DFT results

When YSc3In2N6 (P3m1) (+3% biaxial strain in the (10-10) plane) is calculated with HSE06 hybrid DFT, the calculated band gap is 1.39 eV.
We ran MACE-MPA-0 (machine-learned potential) on Ru4CuAl5 (P-6m2) and found that its formation energy is -0.41 eV per atom.
When Mo2SSe2Te (Pm) (-2% biaxial strain in the (001) plane) is calculated with LDA (VWN), the calculated band gap is 0.88 eV.
When ScTiNO2 (No. 24) is calculated with r2SCAN meta-GGA, the volume is 10.7 Å³ per atom.
When ordered Sn0.25Si0.5Ge0.25 (No. 8) is calculated with r2SCAN meta-GGA, the volume is 24.1 Å³ per atom.
When GeC2N2S2 (No. 2) is calculated with r2SCAN meta-GGA, the mean electron effective mass is 0.95 electron masses.
When ZrNbMoCu (F-43m) is calculated with HSE06 hybrid DFT, the lowest optical phonon at the zone centre (negative if imaginary) is 158.1 cm⁻¹.
We ran HSE06+D3 on Pb2ZnI6 (P-31m) (on the lattice of Pb2CdI6) (remark: without LO-TO splitting) and found that its highest zone-center phonon frequency is 121 cm⁻¹.